Simulation summary

Within RPBE on rescaled r2SCAN geometries, the F$_{i}$ defect in Re (No. 194) (p(F$_2$) = 1 bar, compound formation neglected) (remark: not checked against measurements) is found to have a common logarithm of the equilibrium F-to-host atom ratio in solid solution at 100 °C of -38.7, a common logarithm of the equilibrium F-to-host atom ratio in solid solution at 400 °C of -23.5 and a common logarithm of the equilibrium F-to-host atom ratio in solid solution at 800 °C of -16.4.
Within RPBE on rescaled r2SCAN geometries, interstitial F in VSi2 (P6222) (under 1 bar each of HF and H2, if no compound forms) (remark: not checked against measurements) is found to have a common logarithm of the equilibrium F-to-host atom ratio in solid solution at 100 °C of -64.3, a common logarithm of the equilibrium F-to-host atom ratio in solid solution at 400 °C of -37.7 and a common logarithm of the equilibrium F-to-host atom ratio in solid solution at 800 °C of -25.4.
Within r2SCAN+rVV10 on rescaled r2SCAN geometries, the F$_{i}$ defect in O$_2$Ru (No. 136) (p(F$_2$) = 1 bar, compound formation neglected) (remark: not checked against measurements; run without spin, though r2SCAN would give the crystal moments) is found to have a common logarithm of the equilibrium F-to-host atom ratio in solid solution at 100 °C of -25.3, a common logarithm of the equilibrium F-to-host atom ratio in solid solution at 400 °C of -15.8 and a common logarithm of the equilibrium F-to-host atom ratio in solid solution at 800 °C of -11.2.
Within r2SCAN+rVV10 on rescaled r2SCAN geometries, the F$_{i}$ defect in NiSi$_2$ (No. 225) (p(F$_2$) = 1 bar, compound formation neglected) (remark: not checked against measurements) is found to have a common logarithm of the equilibrium F-to-host atom ratio in solid solution at 800 °C of -2.2.